Calculated properties

## interstitial H in amorphous In-Ga-Zn oxide (In:Ga:Zn = 1:2:1), Fermi level at the conduction band minimum, against ½H2
HISS results
remark: a learned potential made the glass; the activation energy is too high, to judge by measurements
standard deviation over samples of the lowest formation energy plus long-range migration barrier (charge +1): 0.16 eV

## bare TiN(100) surface, surface Ti atom (bonded to 5 N, and to Co of the adsorbate; 0.1 Å below the adsorbate-free surface's top heavy atom) beside intact adsorbed CoCp(CO)2, θ = 0.86 nm⁻²
PBEsol ΔSCF on r²SCAN+rVV10 geometries results
remark: its lab check passed, but had no case like this; partly dissociated, with a bond stretched by over 18%
core-level Ti 2p3/2 binding-energy shift (relative to the substrate's own line): 0.13 eV

## V_O near the a-Al2O3/a-InGa3Zn2O8 interface, 0.3 Å into the amorphous InGa3Zn2O8 from interface 1, total charge +1, reaction: H in the O vacancy → the vacancy + H on a nearby anion
HSE06 results
remark: one path at one site in one model; not checked against measurements
forward barrier: 1.67 eV
reverse barrier: 1.87 eV
reaction energy (final less initial state): -0.19 eV

## aluminium (Al) in Fm-3m, (243) surface plane, unreconstructed (111) vicinal
r²SCAN+rVV10 on rescaled PBEsol geometries results
remark: not checked against measurements
surface energy: 1.25 J/m2
lab value: Al (Fm-3m): mean surface energy 0.98 J/m² (solid-vapor surface)

## [Ta(C7H5O2)(OH)4(H2O)] in water, distorted octahedral, singlet, ligand bound by 1 carboxyl O; ligand, in any protonation state: benzoate
B3LYP-D4/C-PCM with no outer waters results
O-H bond length of the most positive H: 0.971 Å
zero-point energy: 474.0 kJ/mol
coordination number of Ta: 6

## monoclinic Hf0.75Zr0.25O2, space group P21/c, doped with gallium (6.25% of cation sites) and containing 1.56% compensating oxygen vacancies, zero stress, one Hf23Zr7Ga2O63 special quasirandom structure (SQS)
r²SCAN+rVV10 results
mean Born effective charge of Ga: 3.48 e
mean Born effective charge of Hf: 5.12 e
mean Born effective charge of Zr: 5.19 e
mean Born effective charge of O: -2.56 e

## SiH3Cl adsorbed on Ru/Si-terminated CsCl-type RuSi(110)
rev-vdW-DF2 results
remark: this method missed its lab check; some starts fell apart, so it may be short-lived
adsorption energy (negative if bound): -1.68 eV
formation energy (against SiH4(g), HCl(g) and H2(g)): -2.44 eV

## gas-phase electron-impact dissociative ionization ReO3Cl + e⁻ → O⁺ + ReO2Cl + 2e⁻
CCSD(T)//ωB97X-D3(BJ) results
remark: not checked against measurements; some of this molecule's thresholds have a large triples correction
thermochemical threshold energy at 0 K: 19.40 eV

## H/Si0.5Ge0.5(100)-(2×1) at a coverage of one H on each dimer atom, etch step (*GeH)(*Si)2SiF + HF(g) + H2O(g) → (*GeH)(*Si)SiF2 + *SiH + H2O(g) (HF breaking the Si-Si back bond, with H2O as the proton's relay), reacting Si initially bonded to F (1.62 Å), Si (2.35 Å), Si (2.36 Å) and Ge (2.46 Å), breaking the 2.36 Å bond, cell area 1.22 nm²
HSE06-D3(BJ)//r²SCAN+rVV10 results
remark: not checked against measurements; one random arrangement of the alloy
co-adsorption energy of both molecules before reaction (negative if bound): -0.84 eV
reaction energy (from the separated reactants to the separated products): -0.75 eV
reaction energy (from the separated reactants to the adsorbed products, before desorption): -1.06 eV
desorption energy of the gaseous product: 0.31 eV

## amorphous Ga2O3 (a-Ga2O3), Ga atom (bonded to 4 O; 3.24 Å from the defect) at an O vacancy holding two H (charge 0; as two H on metals; the missing O was bonded to 3 Ga; nearest metals Ga at 1.8 Å, Ga at 1.8 Å, Ga at 2.5 Å, Ga at 3.1 Å and Ga at 3.5 Å)
HSE06 on r²SCAN geometries results
remark: such values missed their lab check; a learned potential made the glass
quadrupole coupling C_Q of ⁷¹Ga: 25.3 MHz

## Si(110) with a single hydrogen atom chemisorbed on each first-layer silicon atom, etch step (*Si)(*SiH)2SiH + H2O(g) + H2O(g) → (*Si)(*SiH)2Si(OH) + H2(g) + H2O(g) (H2O replacing H, with a second H2O as the proton's relay), 1.25 nm² surface cell
transition-state theory on rev-vdW-DF2//r²SCAN+rVV10 results
remark: r2SCAN+rVV10 missed its lab check on barriers
log10 of the rate constant of crossing the barrier in s⁻¹ (from the adsorbed state, 25 °C): -10.8
log10 of the rate constant of crossing the barrier in s⁻¹ (from the adsorbed state, 250 °C): -2.4
log10 of the rate constant of crossing the barrier in s⁻¹ (from the adsorbed state, 600 °C): 2.0

## amorphous Ga-Zn oxide (Ga:Zn = 2:1), Ga atom (with a share of the trapped electrons; neighbours O at 1.88, 1.92 and 1.93 Å; nearest metal Ga at 2.57 Å; 1.58 Å from the defect) at an O vacancy (charge 0; the missing O was bonded to 3 Ga; nearest metals Ga at 1.6 Å, Ga at 1.7 Å, Ga at 2.4 Å, Ga at 2.8 Å and Zn at 3.1 Å)
HSE06 ΔSCF on r²SCAN geometries results
remark: not checked against measurements; a learned potential made the glass; includes a lasting rearrangement of the glass
core-level Ga 2p binding-energy shift (relative to its element's mean in the defect-free film): -1.27 eV

## pristine (110) facet of Mo, ordered monolayer of the thiol C18H38S (R-SH → RS* + ½ H2, R = octadecyl), molecular coverage 4.09 nm⁻², 2 per periodic cell
r²SCAN+rVV10 on rev-vdW-DF2 geometries results
remark: this kind of calculation missed its lab check; such changes were mostly too negative
change in work function on coating: -2.03 eV

## Mo_Zr in a-ZrB2, site average
PBEsol on r²SCAN geometries results
remark: not checked against measurements; a learned potential made the glass
substitution energy (against bulk Mo and bulk Zr): 1.14 eV

## wurtzite Al0.67Sc0.33N with Zn on 4.17% of the cation sites and O on 4.17% of the anion sites, zero stress, one Al30Sc16Zn2N46O2 special quasirandom structure (SQS)
HSE06 results
remark: the same calculation in r2SCAN+rVV10 missed its lab check
electromechanical coupling kt²: 26.3 %

## lone CH4 molecule on substrate-free graphene with a C6 ring vacancy whose 6 perimeter carbon sites are occupied by nitrogen
rev-vdW-DF2 on r²SCAN+rVV10 geometries results
remark: r2SCAN+rVV10 missed its lab check on the few such cases measured; one such state, which may not be the lowest
energy relative to the free gas (dissociated and chemisorbed): -0.74 eV